Calculated properties

Ga3B2P2Sb3 (space group I-4m2) | SevenNet-l3i5 (machine-learned potential) (remark: doubtful: it relaxed to a cell whose proportions differ from the given one's by over 8%) | elastic constant C44: 34.83 GPa | Poisson's ratio (Hill average): 0.276 | Vickers hardness (empirical estimate): 3.968 GPa | longitudinal speed of sound in a polycrystal: 4.004 km/s | transverse speed of sound in a polycrystal: 2.229 km/s | elastic Debye temperature: 269.3 K
Hf3Nb3Ir2 intermetallic (space group Pmm2) | PET-OMat-S (machine-learned potential) | bulk modulus: 180 GPa
indium nitride InN (space group R3m) | MVS | computed smallest direct gap: 0.334 eV; vs experiment: InN (P63mc): band gap = 0.7 eV (300 K, direct)
indium oxide In3O (space group P6322) | DFT (r2SCAN) | formation energy: -0.4 eV per atom
La2PdPtAu2Al4 (space group Amm2) | hybrid DFT (HSE06) | formation energy: -1.0 eV per atom
La2Li3AlSn4 intermetallic (space group P-4m2) | PET-OMAD-S (machine-learned potential) | volume: 23 Å³ per atom
SrTiN2O8 (space group C2/c), biaxially strained by -3.6% in the (100) plane | hybrid DFT (HSE06) | computed band gap: 3.8 eV
magnesium mercury cadmium selenide Mg2HgCdSe4 (space group P3m1) | MACE-MPA-0 (machine-learned potential) | volume: 29 Å³ per atom
zirconium platinum silicide Zr7PtSi8 (space group Cm) | vdW-DF2 (remark: doubtful: it includes the strain energy of another functional's geometry) | formation energy: -0.5 eV per atom
CHCl3 (space group P63), P = 8 GPa | HSE06+D3 (remark: doubtful) | hole mass (harmonic mean over directions): 2.380 m_e
GaIn3N2Sb2 (space group Pm) | hybrid DFT (HSE06) (remark: doubtful: the average over energy may be far from the value at the Fermi level itself, and can even change the other way) | density of states within about 0.2 eV of the Fermi level: 0.238 states/eV per atom
Mg2Cd3SeTe4 (space group Cm) | GLLB-SC | computed smallest direct gap: 2.217 eV